Nb/WC(0001) (W-terminated, clean), single adatom
functional: RPBE
remark: the same calculation in r2SCAN+rVV10 missed its lab check on metal adatoms
adsorption energy relative to the free atom (negative = bound): -5.345 eV

isolated W atom on 2×1-reconstructed Si(100) with each dimer atom capped by one H
functional: r2SCAN+rVV10
remark: this method missed its lab check on metal adatoms; the adatom is metastable, as it's lower once it enters or rearranges the surface; it lies within the top layers, so is no ordinary adatom; it has partly or wholly broken a bond of the surface
adsorption energy relative to the free atom (negative = bound): -3.713 eV

Fe/Rh(111) (single adatom)
functional: RPBE
remark: the same calculation in r2SCAN+rVV10 missed its lab check on metal adatoms
adsorption energy relative to the free atom (negative = bound): -3.566 eV

Pb/Cu(100) (single adatom)
functional: r2SCAN+rVV10
remark: this method missed its lab check on metal adatoms
adsorption energy relative to the free atom (negative = bound): -3.653 eV

Au adatom on bare GaAs(110)
functional: HSE06+D3(BJ)//r2SCAN+rVV10
remark: the same calculation in r2SCAN+rVV10 missed its lab check on metal adatoms
adsorption energy relative to the free atom (negative = bound): -2.262 eV

Sn/Ta(100) (single adatom)
functional: r2SCAN+rVV10
remark: this method missed its lab check on metal adatoms
adsorption energy relative to the free atom (negative = bound): -5.389 eV

single-atom Si on monolayer h-BN
functional: rev-vdW-DF2
remark: not checked against measurements
adsorption energy relative to the free atom (negative = bound): -0.743 eV

Al/Re(0001) (single adatom)
functional: RPBE
remark: the same calculation in r2SCAN+rVV10 missed its lab check on metal adatoms
adsorption energy relative to the free atom (negative = bound): -3.505 eV

single N adatom on bare CoSi2(111), ending in a Si-Co-Si trilayer
functional: r2SCAN+rVV10
remark: not checked against measurements
adsorption energy relative to the free atom (negative = bound): -4.762 eV

isolated Cu adatom on 2 ML of pseudomorphic Ag on Ru(0001)
functional: r2SCAN+rVV10
remark: this method missed its lab check on metal adatoms; the adatom is metastable, as it's lower once it enters or rearranges the surface; the added element's arrangement is assumed
adsorption energy relative to the free atom (negative = bound): -2.804 eV

Sb/Mg(0001) (single adatom)
functional: RPBE
remark: not checked against measurements
adsorption energy relative to the free atom (negative = bound): -2.701 eV

single Os adatom supported on a MoSe2 monolayer sheet
functional: HSE06+D3(BJ)//r2SCAN+rVV10
remark: the same calculation in r2SCAN+rVV10 missed its lab check on metal adatoms; the adatom is metastable, as it's lower once it enters or rearranges the surface
adsorption energy relative to the free atom (negative = bound): -2.475 eV

lone W adatom on 3% biaxially compressed Ti(0001)
functional: r2SCAN+rVV10
remark: this method missed its lab check on metal adatoms; functionals disagree on its spin; the clean slab's structure differs between functionals
adsorption energy relative to the free atom (negative = bound): -5.692 eV

single Y atom adsorbed on monolayer 1T-SnS2
functional: HSE06+D3(BJ)//r2SCAN+rVV10
remark: the same calculation in r2SCAN+rVV10 missed its lab check on metal adatoms; the program warned about an electronic state; may depend on the cell and k-mesh
adsorption energy relative to the free atom (negative = bound): -6.035 eV

single Cl atom adsorbed on monolayer 1T-ZrS2
functional: rev-vdW-DF2
remark: not checked against measurements
adsorption energy relative to the free atom (negative = bound): -1.174 eV

lone Au adatom on bare wurtzite ZnO(10-10)
functional: HSE06+D3(BJ)//r2SCAN+rVV10
remark: the same calculation in r2SCAN+rVV10 missed its lab check on metal adatoms
adsorption energy relative to the free atom (negative = bound): -1.414 eV

Re/Pt(111) (single adatom)
functional: RPBE
remark: the same calculation in r2SCAN+rVV10 missed its lab check on metal adatoms
adsorption energy relative to the free atom (negative = bound): -4.518 eV

single Au adatom on 1.5% biaxially tensile-strained Ag(111)
functional: r2SCAN+rVV10
remark: this method missed its lab check on metal adatoms
adsorption energy relative to the free atom (negative = bound): -3.159 eV

a single Cl adatom on Au(100)
functional: RPBE
remark: not checked against measurements
adsorption energy relative to the free atom (negative = bound): -2.292 eV

a single P adatom on Mo(100)
functional: RPBE
remark: not checked against measurements
adsorption energy relative to the free atom (negative = bound): -6.360 eV

Zr/Pd(100) (single adatom)
functional: r2SCAN+rVV10
remark: this method missed its lab check on metal adatoms; the slab's magnetism may be an artefact
adsorption energy relative to the free atom (negative = bound): -8.011 eV

Hf/W(110) (single adatom)
functional: RPBE
remark: the same calculation in r2SCAN+rVV10 missed its lab check on metal adatoms
adsorption energy relative to the free atom (negative = bound): -5.883 eV

Ir/Nb(100) (single adatom)
functional: r2SCAN+rVV10
remark: this method missed its lab check on metal adatoms
adsorption energy relative to the free atom (negative = bound): -8.737 eV

Ge/Zr(0001) (single adatom)
functional: GGA-PBEsol
remark: not checked against measurements
adsorption energy relative to the free atom (negative = bound): -4.998 eV